Calculated properties

compound, system, method, remark, result
the reaction Ni(EtCp)2* → Ni(cyclo[C(CHCH3)CHCHCHCH])(EtCp)* + H* on Ni/Si-terminated NiSi(111), -, harmonic transition-state theory on optB88-vdW//rev-vdW-DF2, the same calculation in rev-vdW-DF2 missed its lab check on barriers, "log10 of the rate constant of the forward reaction in s⁻¹ at 200 °C 4.9; log10 of the rate constant of the forward reaction in s⁻¹ at 300 °C 6.5; log10 of the rate constant of the forward reaction in s⁻¹ at 400 °C 7.6; log10 k_b (s⁻¹ per site, unit coverages) at 300 °C -6.5; log10 of the probability of reaction per surface impingement from the gas at 300 °C 0.0"
4H-SiC, "pair made of O replacing C and O replacing C (OC–OC), 4H polytype, charge +1, spin 1/2, on the hexagonal site of C and the hexagonal site of C, about C1 symmetry, nucleus: Si with 3 C at 1.86 to 1.93 Å and 1 Si at 2.36 Å, 3.25 Å from the atom with the most spin", DFT-HSE06, this charge is never the stable one, integrated spin magnetization in the atom's Voronoi volume 0.039 electrons; s-orbital spin population in the atom's PAW sphere -0.004 electrons; p-orbital spin population in the atom's PAW sphere -0.005 electrons; d-orbital spin population in the atom's PAW sphere 0.010 electrons